{"formula": "InMg3Sr2", "sg": "P63/mmc", "xc": "DFT-r2SCAN", "width of the hyperbolic range of photon energy [eV]": 0.00, "chroma C*": 2, "lightness L*": 84, "redness a*": 1, "yellowness b*": -2, "least plasma energy over polarisations [eV]": 2.72}
{"formula": "Pd2BaP2", "sg": "I4/mmm", "xc": "DFT-r2SCAN", "width of the hyperbolic range of photon energy [eV]": 0.00, "chroma C*": 19, "lightness L*": 67, "redness a*": 2, "yellowness b*": 19, "least plasma energy over polarisations [eV]": 2.54}
{"formula": "InRhLi2", "sg": "F-43m", "xc": "DFT-r2SCAN", "width of the hyperbolic range of photon energy [eV]": 0.00, "chroma C*": 8, "lightness L*": 84, "redness a*": 0.00, "yellowness b*": 8, "least plasma energy over polarisations [eV]": 6.22}
{"formula": "PtCa3N", "sg": "Cmcm", "xc": "r²SCAN+rVV10", "width of the hyperbolic range of photon energy [eV]": 0.00, "chroma C*": 7, "lightness L*": 62, "redness a*": -4, "yellowness b*": -6, "least plasma energy over polarisations [eV]": 2.42}
{"formula": "Bi2Pt2Li3", "sg": "R3m", "xc": "r²SCAN+rVV10", "width of the hyperbolic range of photon energy [eV]": 0.00, "chroma C*": 38, "lightness L*": 76, "redness a*": 13, "yellowness b*": 36, "least plasma energy over polarisations [eV]": 5.35}
{"formula": "ZnPt2Sc", "sg": "Fm-3m", "xc": "DFT-r2SCAN", "width of the hyperbolic range of photon energy [eV]": 0.00, "chroma C*": 26, "lightness L*": 79, "redness a*": 9, "yellowness b*": 24, "least plasma energy over polarisations [eV]": 7.16}
{"formula": "Zr3HfOBr4", "sg": "R3m", "xc": "r²SCAN+rVV10", "width of the hyperbolic range of photon energy [eV]": 0.00, "chroma C*": 6, "lightness L*": 64, "redness a*": 3, "yellowness b*": -5, "share of sunlight that a flat surface absorbs [%]": 67}
{"formula": "Bi4CuPt4", "sg": "P-6m2", "xc": "r²SCAN+rVV10", "width of the hyperbolic range of photon energy [eV]": 0.00, "chroma C*": 7, "lightness L*": 83, "redness a*": 1, "yellowness b*": 7, "least plasma energy over polarisations [eV]": 4.88}